Calculated properties

NiAl in Pm-3m, #221, platinum dopant on a nickel site | PBEsol (remark: not checked against measurements) | relative formation energy of Pt (most stable site = 0) under extreme Ni-rich conditions, at which a native defect forms at no energy cost 0.02 eV | relative formation energy of Pt (most stable site = 0) under extreme Al-rich conditions, at which a native defect forms at no energy cost 0.00 eV | ΔEf relative to the most stable Pt site (midpoint chemical potentials) 0.00 eV
CoSi2 in Fm-3m, #225, platinum dopant on a cobalt site | r²SCAN (remark: not checked against measurements) | relative formation energy of Pt (most stable site = 0) under extreme Co-rich conditions, at which a native defect forms at no energy cost 0.00 eV | relative formation energy of Pt (most stable site = 0) under extreme Si-rich conditions, at which a native defect forms at no energy cost 0.00 eV | ΔEf relative to the most stable Pt site (midpoint chemical potentials) 0.00 eV
RhSi in Pnma, Pt on Si's site | r²SCAN (remark: not checked against measurements) | relative formation energy of Pt (most stable site = 0) under extreme Rh-rich conditions, at which a native defect forms at no energy cost 0.00 eV | relative formation energy of Pt (most stable site = 0) under extreme Si-rich conditions, at which a native defect forms at no energy cost 5.79 eV | ΔEf relative to the most stable Pt site (midpoint chemical potentials) 2.69 eV
TiSi in Pnma, Pt on Si's site | PBEsol (remark: not checked against measurements) | relative formation energy of Pt (most stable site = 0) under extreme Ti-rich conditions, at which a native defect forms at no energy cost 0.00 eV | relative formation energy of Pt (most stable site = 0) under extreme Si-rich conditions, at which a native defect forms at no energy cost 2.55 eV | ΔEf relative to the most stable Pt site (midpoint chemical potentials) 0.00 eV
TiSi2 in Fddd, Pt on Ti's site, with a the shortest axis and c the longest | RPBE (remark: not checked against measurements) | relative formation energy of Pt (most stable site = 0) under extreme Ti-rich conditions, at which a native defect forms at no energy cost 1.34 eV | relative formation energy of Pt (most stable site = 0) under extreme Si-rich conditions, at which a native defect forms at no energy cost 0.00 eV | ΔEf relative to the most stable Pt site (midpoint chemical potentials) 0.00 eV
WSi2 in I4/mmm, #139, platinum dopant on a tungsten site | r²SCAN (remark: not checked against measurements) | relative formation energy of Pt (most stable site = 0) under extreme W-rich conditions, at which a native defect forms at no energy cost 4.01 eV | relative formation energy of Pt (most stable site = 0) under extreme Si-rich conditions, at which a native defect forms at no energy cost 0.00 eV | ΔEf relative to the most stable Pt site (midpoint chemical potentials) 0.00 eV
CuAl2 in I4/mcm, #140, platinum dopant on an aluminum site | RPBE (remark: not checked against measurements) | relative formation energy of Pt (most stable site = 0) under extreme Cu-rich conditions, at which a native defect forms at no energy cost 0.46 eV | relative formation energy of Pt (most stable site = 0) under extreme Al-rich conditions, at which a native defect forms at no energy cost 1.60 eV | ΔEf relative to the most stable Pt site (midpoint chemical potentials) 1.03 eV
NbSi2 in P6222, #180, platinum dopant on a niobium site | PBEsol (remark: not checked against measurements) | relative formation energy of Pt (most stable site = 0) under extreme Nb-rich conditions, at which a native defect forms at no energy cost 2.93 eV | relative formation energy of Pt (most stable site = 0) under extreme Si-rich conditions, at which a native defect forms at no energy cost 0.00 eV | ΔEf relative to the most stable Pt site (midpoint chemical potentials) 0.00 eV
MoSi2 in I4/mmm, #139, platinum dopant on a molybdenum site | r²SCAN (remark: not checked against measurements) | relative formation energy of Pt (most stable site = 0) under extreme Mo-rich conditions, at which a native defect forms at no energy cost 3.47 eV | relative formation energy of Pt (most stable site = 0) under extreme Si-rich conditions, at which a native defect forms at no energy cost 0.00 eV | ΔEf relative to the most stable Pt site (midpoint chemical potentials) 0.00 eV
ZrSi2 in Cmcm, #63, platinum dopant on a silicon site, Si site, Wyckoff 4c, nearest neighbor Si, dNN = 2.39 Å | PBEsol (remark: not checked against measurements) | relative formation energy of Pt (most stable site = 0) under extreme Zr-rich conditions, at which a native defect forms at no energy cost 0.61 eV | relative formation energy of Pt (most stable site = 0) under extreme Si-rich conditions, at which a native defect forms at no energy cost 1.38 eV | ΔEf relative to the most stable Pt site (midpoint chemical potentials) 0.61 eV
NiSi2 in Fm-3m, #225, platinum dopant on a silicon site | PBEsol (remark: not checked against measurements; the real crystal may never be dilute in its defects) | relative formation energy of Pt (most stable site = 0) under extreme Ni-rich conditions, at which a native defect forms at no energy cost 0.00 eV | relative formation energy of Pt (most stable site = 0) under extreme Si-rich conditions, at which a native defect forms at no energy cost 1.74 eV | ΔEf relative to the most stable Pt site (midpoint chemical potentials) 0.67 eV